Calculated properties

According to vdW-DF-C09, Ba2CdP2 [Cmc2_1] has a hole mass (harmonic mean over directions) of 0.314 m_e.
According to LDA, Sc2Se3 [P2_1/m] has a hole mass (harmonic mean over directions) of 0.313 m_e.